Calculated properties

ilmenite cadmium metastannate (0001) (R-3, No. 148), 14.8 Å slab by LDA -> specific surface energy 0.7 J m-2
BaTa2O6 (Pbam), (100) surface, 9.1 Å film by PBEsol -> specific surface energy 0.8 J m-2
InAlCTe (11-20) (R3m, No. 160), 7.1 Å slab by PBE+D4 (remark: doubtful: it includes the strain energy of another functional's geometry) -> specific surface energy 0.5 J m-2
TiVC2 (P4/mmm), (110) surface, 8.4 Å film by SevenNet-l3i5 (machine-learned potential) -> specific surface energy 1.6 J m-2
CdZnSSe (11-20) (R3m, No. 160), 4.1 Å slab by PBEsol -> specific surface energy 0.3 J m-2
wurtzite boron nitride (11-20), 5.1 Å slab by PET-OMAD-S (machine-learned potential) -> specific surface energy 2.4 J m-2
CuPt-ordered In0.5Ga0.5P (11-20) (R3m, No. 160), 8.0 Å slab by LDA (remark: doubtful: it includes the strain energy of another functional's geometry) -> specific surface energy 0.8 J m-2
WSnS2Te2 (Imm2), (110) surface, 16.1 Å film by PBEsol -> specific surface energy 0.2 J m-2
ThCu2Si2 (100) (P4/nmm, No. 129), 6.1 Å slab by r²SCAN -> specific surface energy 1.6 J m-2
NiAs-type chromium antimonide (10-10), 13.5 Å slab by AM05 (remark: doubtful: it includes the strain energy of another functional's geometry) -> specific surface energy 1.2 J m-2
cubic SrF2 (Fm-3m), (311) surface, 10.6 Å film by PET-MAD-S 1.6 (machine-learned potential) -> specific surface energy 1.0 J m-2; vs experiment: SrF2 (fluorite, Fm-3m): surface energy 0.356 J/m² (controlled cleavage)
ordered Ti0.5Zr0.5N (110) (P4/mmm, No. 123), 11.0 Å slab by PBEsol -> specific surface energy 1.5 J m-2
Sc2GaN3 (010) (Immm, No. 71), 8.9 Å slab by revTPSS (remark: doubtful: it includes the strain energy of another functional's geometry) -> specific surface energy 1.1 J m-2
silver chromium diselenide (11-20) (R3m, No. 160), 5.6 Å slab by PET-OMat-S (machine-learned potential) -> specific surface energy 0.4 J m-2
TaNbC (11-20) (P3m1, No. 156), 9.3 Å slab by PBEsol -> specific surface energy 3.5 J m-2
GeSiC (11-20) (P3m1, No. 156), 6.7 Å slab by PBE -> specific surface energy 0.8 J m-2
C40 VSi2 (P6422), (0001) surface, 4.2 Å film by PBEsol -> specific surface energy 2.3 J m-2
L10 TiGa (110), 9.8 Å slab by PBEsol -> specific surface energy 1.6 J m-2
Cu2Al3 (101) (I4/mmm, No. 139), 8.2 Å slab by r²SCAN (remark: doubtful: it includes the strain energy of another functional's geometry) -> specific surface energy 1.2 J m-2
GeSi3C3Sn (11-20) (P3m1, No. 156), 5.0 Å slab by LDA -> specific surface energy 1.4 J m-2
body-centered cubic gold (111), 9.4 Å slab by PBEsol -> specific surface energy 1.3 J m-2; vs experiment: Au (Fm-3m): mean surface energy 1.41 J/m² (near melting point)
TiNbO4 (100) (I-4m2, No. 119), 7.8 Å slab by PBEsol -> specific surface energy 0.7 J m-2
PdCoO2 delafossite (11-20), 4.3 Å slab by PET-OMat-S (machine-learned potential) -> specific surface energy 1.3 J m-2
PtTe (10-11) (R-3m, No. 166), 13.5 Å slab by SevenNet-l3i5 (machine-learned potential) -> specific surface energy 0.7 J m-2